Task: estimate the DFT-r2SCAN result for Na3CdTcO6 (space group C2).
Answer: enthalpy of formation -1.55 eV per atom

Task: estimate the r2SCAN+rVV10 result for BaCaSb (space group I4/mmm).
Answer: enthalpy of formation -1.16 eV per atom

Task: estimate the r2SCAN+rVV10 result for BaHgSn (space group P63/mmc).
Answer: enthalpy of formation -0.72 eV per atom

Task: estimate the r2SCAN+rVV10 result for BaNaGe$_{2}$ (space group No. 62).
Answer: enthalpy of formation -0.53 eV per atom

Task: estimate the r2SCAN+D4 result for CdGeCl$_{4}$ (space group No. 156).
Answer: enthalpy of formation -1.14 eV per atom

Task: estimate the r2SCAN+rVV10 result for BeSrI$_{4}$ (space group No. 88).
Answer: enthalpy of formation -1.24 eV per atom

Q: What does DFT-r2SCAN give for O3-type CrNaS$_{2}$ (space group No. 166)?
A: The enthalpy of formation is -1.27 eV per atom.

Q: What does r2SCAN+rVV10 give for BiBaNa (space group No. 194)?
A: The enthalpy of formation is -0.93 eV per atom.

Task: estimate the DFT-PBEsol result for Ti$_{2}$Sr$_{2}$O$_{5}$ (space group No. 123).
Answer: enthalpy of formation -3.02 eV per atom

Q: What does DFT-r2SCAN give for YAgSn2 (space group P4/mmm)?
A: The enthalpy of formation is -0.43 eV per atom.

Q: What does DFT-HSE06 give for MoAs$_{2}$Te$_{2}$ (space group No. 156)?
A: The enthalpy of formation is -0.20 eV per atom.

Q: What does DFT-r2SCAN give for Ir$_{7}$Ru$_{2}$C (space group No. 187)?
A: The enthalpy of formation is 0.09 eV per atom.

Task: estimate the r2SCAN+rVV10 result for LiSrBi (space group Pnma).
Answer: enthalpy of formation -1.01 eV per atom

Task: estimate the DFT-r2SCAN result for Ga$_{3}$BaGe (space group No. 107).
Answer: enthalpy of formation -0.46 eV per atom

Task: estimate the r2SCAN+rVV10 result for PdK$_{2}$SeS (space group No. 12).
Answer: enthalpy of formation -1.06 eV per atom

Task: estimate the DFT-r2SCAN result for BeBC$_{3}$N$_{3}$ (space group No. 160).
Answer: enthalpy of formation -0.07 eV per atom